First-principles data

r2SCAN meta-GGA predicts that Co on Si's site in 4H-SiC [P63mc] (on the hexagonal site of Si, net spin 0 μB at charge +1 and 1 μB at charge 0) has a mass-weighted displacement ΔQ between the charge states (+1/0) of 0.74 amu^½ Å and a largest displacement of an atom between the charge states (+1/0) of 0.09 Å.
r2SCAN+rVV10 gives Pca2₁ HfO₂ with 12.5% Ti on the cation sites ((001) film, 0% epitaxial strain, one Hf₂₈Ti₄O₆₄ SQS supercell) (remark: not checked against measurements) a mean static permittivity (at fixed strain) of 25.4, a static permittivity normal to the film (at fixed strain) of 26.6, a mean optical permittivity of 5.01, a static permittivity along the long axis a (at fixed strain) of 21.8, a static permittivity along b (at fixed strain) of 27.6 and a static permittivity along the polar axis c (at fixed strain) of 26.6.
r2SCAN-D4/SMD//B3LYP-D4 with 12 explicit outer waters predicts that the aqueous equilibrium [Ta(O2)2(OH)2(H2O)]⁻ + H2O2 ⇌ [Ta(O2)3(H2O)2]⁻ + H2O (ligand, in any protonation state: peroxide) (remark: not checked against measurements, and ωB97M-V/SMD's mean absolute error on binding constants is 1.8 log units) has a log10 of the equilibrium constant at 25 °C of 4.4.
transition-state theory with Eckart tunneling on r2SCAN-D4//ωB97X-D3(BJ) predicts that the reaction of TiCl₄ with Si₂H₆ to form Ti(SiH₃)Cl₃ and SiH₃Cl in the gas phase (remark: not checked against measurements) has a log10 of the rate constant in cm³ molecule⁻¹ s⁻¹ (100 °C, high-pressure limit) of -38.3, a log10 of the rate constant in cm³ molecule⁻¹ s⁻¹ (200 °C, high-pressure limit) of -33.2, a log10 of the rate constant in cm³ molecule⁻¹ s⁻¹ (300 °C, high-pressure limit) of -29.8 and a log10 of the rate constant in cm³ molecule⁻¹ s⁻¹ (400 °C, high-pressure limit) of -27.4.